First-principles data

r2SCAN meta-GGA run on indium phosphide InP in F-43m, Si substituting for P at the In core of a 90° Shockley partial, Burgers vector 1/6⟨112⟩, line along ⟨110⟩, glide plane (111), core structure: glide set, with the double-period reconstruction, one defect per 16.7 Å of line finished: Si nearest-neighbour distance at the dislocation core (q = +1) = 2.56 angstrom, Loewdin partial charge of the silicon atom at the dislocation core, for overall defect charge +1 = -0.23 e, separation between the most favourable binding site and the centre of the dislocation core in charge state +1 = 0.2 angstrom, excess Voronoi volume, in the undecorated dislocation core, of the lowest-energy site for defect charge +1 = 0.9 %
DFT (PBEsol) run on Ta in Im-3m, Si_Ta at the 71° mixed 1/2⟨111⟩ dislocation, slip vector 1/2⟨111⟩ on (110), line sense along ⟨111⟩, one defect per 8.5 Å of dislocation length finished: nearest-neighbor distance of Si at the dislocation core = 2.54 angstrom, Loewdin partial charge of the silicon atom at the dislocation core = -0.26 e, separation between the most favourable binding site and the centre of the dislocation core = 1.4 angstrom, excess Voronoi volume of its most stable site in the clean dislocation core = -4.4 %